Within ωB97M-V//r²SCAN+rVV10, the reaction OH* + imidazole → N2C3H3* + H2O on methylated amorphous SiO2 with 2.8 × 10¹⁴ Si-CH3/cm² and 1.4 × 10¹⁴ OH/cm² (SiOCH model) (1.45 nm² periodic slab model) (remark: not checked against measurements; one patch of a glass that a learned potential made; the slab may have a lower form) is found to have an adsorbed-product state energy with respect to the isolated reactants of -0.13 eV, a net reaction energy with reactants and products at infinite separation of 0.37 eV and a by-product desorption energy of 0.50 eV.
C–H bond scission in adsorbed ethylcyclopentadienyl to give cyclo[C(CHCH3)CHCHCHCH]* + H* on Ir(211) was studied in r²SCAN+rVV10//rev-vdW-DF2 (remark: not checked against measurements), where its reaction energy with each species adsorbed separately equals -0.69 eV.
Within r²SCAN+rVV10//rev-vdW-DF2, HI* dissociation to H* and I* on the Si-terminated (112) surface of tetragonal WSi2 (remark: not checked against measurements) is found to have a reaction energy with each species adsorbed separately of -2.08 eV.
the reaction MoO(NH2)Cl2* → MoO(HCl)(NH)Cl* on Mo/N-terminated β-Mo2N(001) was studied in rev-vdW-DF2 (remark: this method puts whole depositions too far uphill), where its reaction energy with each species adsorbed separately equals 2.47 eV.
Within rev-vdW-DF2//r²SCAN+rVV10, the reaction Ru(tmm)(CO)3 → Ru(tmm)(CO)2* + CO* (Ru(tmm)(CO)3 = tricarbonyl(trimethylenemethane)ruthenium) at a full inhibitor layer of ethanol (bound by EtOH → C2H5O* + ½ H2; 5.4 per nm²), less one molecule per cell, on clean Co(0001) surface (1.47 nm² periodic slab model) (remark: not checked against measurements; the reference layer relaxed to a lower form) is found to have an adsorbed-product state energy with respect to the isolated reactants of -0.27 eV.
Within r²SCAN+rVV10//rev-vdW-DF2, the dissociation of Al(Me-amd)I2* to Al(Me-amd)I* and I* on Al/Ni-terminated NiAl(110) (Me-amd: N,N'-dimethylacetamidinate) (remark: this method puts whole depositions too far uphill) is found to have a reaction energy with each species adsorbed separately of -0.48 eV.
the loss of one I atom from adsorbed SiH3I to the Ni/Si-terminated NiSi(111) surface, leaving SiH3* and I* was studied in optB88-vdW//rev-vdW-DF2 (remark: not checked against measurements), where its reaction energy with each species adsorbed separately equals -1.36 eV.
Within rev-vdW-DF2//r²SCAN+rVV10, the etch step *Ga + *OH + HF(g) + HF(g) → *Ga-F + HF(g) + H2O(g) (HF turning OH into H2O, with a second HF as the proton's relay, with its F going to Ga) on a-InGaZnO4 surface, OH coverage 6.9 nm⁻² (in-plane supercell area: 1.16 nm2) (remark: not checked against measurements; one patch of a glass that a learned potential made; the surface is metastable, as it has a lower form) is found to have a reaction energy ΔE = E(separated products) − E(separated reactants) of -0.36 eV and a reaction energy from the separated reactants to the separated products, at the best site found of -0.35 eV.
the reaction Ti(NH3)Br3* → TiBr3* + NH3* on N/Ti-terminated TiN(100) was studied in optB88-vdW//rev-vdW-DF2 (remark: this method puts whole depositions too far uphill), where its reaction energy with each species adsorbed separately equals 0.27 eV.
decomposition of adsorbed CHC(C)C to adsorbed CHCC and adsorbed atomic carbon on the Ru(10-15) surface was studied in RPBE//rev-vdW-DF2 (remark: not checked against measurements), where its reaction energy with each species adsorbed separately equals -1.20 eV.
the reaction CH3C(CH)O* → CH3CO* + CH* on W(110) was studied in RPBE//rev-vdW-DF2 (remark: not checked against measurements), where its reaction energy with each species adsorbed separately equals -0.83 eV.
The reaction [C2H3O2]* + HfCl4 → Cl* + [C2H3O2]HfCl3* at a full inhibitor layer of acetic acid (bound by AcOH + OH* → C2H3O2* + H2O; 6.7 per nm²), less one molecule per cell, on amorphous HfO2 surface bearing 6.7 OH groups per nm² (1.19 nm² periodic slab model) was studied in r²SCAN+rVV10 (remark: not checked against measurements; in the adsorbed product the ligand only bridges to the surface; one patch of a glass that a learned potential made), where its adsorbed-product state energy with respect to the isolated reactants equals -1.51 eV.
Within r²SCAN+rVV10//rev-vdW-DF2, NH3(ads) → NH2(ads) + H(ads) on Mo(110) at a C6H6 precoverage of 1.7 nm⁻² (periodic surface cell of 1.75 square nanometres) (remark: not checked against measurements) is found to have a reaction energy with each species adsorbed separately of -1.13 eV.
the reaction SiHI* → SiH* + I* on Si-terminated ZrSi2(021) (axes c < a < b) was studied in r²SCAN+rVV10//rev-vdW-DF2 (remark: not checked against measurements), where its reaction energy with each species adsorbed separately equals -1.05 eV.
The etch step COF2(g) → COF (on 1 O and 2 Sr) + F (on 3 Sr and 1 Ti) (COF2 breaking its C-F bond) on tetragonal SrTiO3(001) (clean, SrO-terminated) (in-plane supercell area: 1.21 nm2) was studied in RPBE//r²SCAN+rVV10 (remark: not checked against measurements), where its reaction energy from the separated reactants to the product equals -3.43 eV.
Within r²SCAN+rVV10//rev-vdW-DF2, the reaction Rh(C2H5)(PF3)2* + H* → Rh(PF3)2* + C2H6* on the Rh(111) surface (remark: this method puts whole depositions too far uphill; the slab's lower magnetic state isn't used) is found to have a reaction energy with each species adsorbed separately of 0.28 eV.
Within optB88-vdW//r²SCAN+rVV10, the reaction O-[C3H9Si]* + Hf(NMe2)4 → O-Hf(NMe2)3* + [C3H9Si]NMe2 (Hf(NMe2)4 = tetrakis(dimethylamido)hafnium) at a full inhibitor layer of (dimethylamino)trimethylsilane (bound by SiMe3(NMe2) + H* → SiC3H9* + C2H7N; 2.5 per nm²), less one molecule per cell, on OH-terminated disordered RuO2 layer on Ru(0001) at 3.8 OH/nm², modelling native ruthenium oxide (1.57 nm² periodic slab model) (remark: not checked against measurements; its electronic state is in doubt; one patch of a glass that a learned potential made; other bonds change too) is found to have a net reaction energy with reactants and products at infinite separation of -0.91 eV.
Within rev-vdW-DF2, the reaction PtCl2(CO)* → PtCl(CO)* + Cl* on Si-terminated PtSi(011) (axes b < a < c) (remark: this method puts whole depositions too far uphill) is found to have a reaction energy with each species adsorbed separately of -1.22 eV.
Within PBE0-D3(BJ) on r²SCAN+rVV10 geometries, the reaction B-C + H2 → B-H + H-C of one molecule with one B-C bond in non-crystalline SiBCN with 8 atom % H (represented by Si28B24N54C8H10) (lowest value found among bonds of this type) (remark: the same calculation in r2SCAN+rVV10 missed its lab check on reaction energies; the glass is a bond-switching model; this glass's gap and easiest reactions may be those of defects; the attacked bond doesn't fully break) is found to have an energy of reaction from the separated gas molecule and glass, negative when energetically favored of -1.52 eV.
the conversion of cyclo[CCH2CH2CHCHCH2CH2CH]* to cyclo[CCH2CHCHCHCH2CH2CH]* + H* over IrSi(011) (Si-terminated, axes chosen so that b < a < c) was studied in optB88-vdW//rev-vdW-DF2 (remark: not checked against measurements), where its reaction energy with each species adsorbed separately equals -0.07 eV.
The reaction H* + H* → H2(g) (recombinative desorption) at neighbouring atoms of two dimers in one row (Si-H and Si-H) on H-terminated Si0.5Ge0.5(001)-(2×1), pseudomorphically strained to Si (−2.0%) (2.36 nm² simulation cell) was studied in r²SCAN+rVV10 (remark: not checked against measurements; one random arrangement of the alloy), where its reaction energy ΔEr to the isolated products equals 2.37 eV, its reaction energy to the adsorbed products, before desorption equals 2.33 eV and its product desorption energy equals 0.04 eV.
The reaction MoOCl4 → MoOCl2* + Cl* + Cl* (in which further bonds part too) on bare TiSi2 (C54) (001) (1.57 nm² periodic slab model) was studied in rev-vdW-DF2//r²SCAN+rVV10 (remark: not checked against measurements; other bonds change too; the slab has a lower form), where its adsorbed-product state energy with respect to the isolated reactants equals -6.51 eV.
the elementary step SiHOH* → OH* + SiH* over the Si termination of hexagonal MoSi2(10-11) was studied in rev-vdW-DF2 (remark: not checked against measurements), where its reaction energy with each species adsorbed separately equals -0.22 eV.
The reaction O-[C2H6ClSi]* + MoCl5 → O-MoCl4* + [C2H6ClSi]Cl at a full inhibitor layer of dichlorodimethylsilane (bound by SiMe2Cl2 + H* → SiC2H6Cl* + HCl; 3.6 per nm²), less one molecule per cell, on amorphous Al2O3 surface bearing 7.2 OH groups per nm² (1.11 nm² periodic slab model) was studied in optB88-vdW//r²SCAN+rVV10 (remark: not checked against measurements; one patch of a glass that a learned potential made; the separated products may be too high; the slab has a lower form), where its net reaction energy with reactants and products at infinite separation equals -0.38 eV.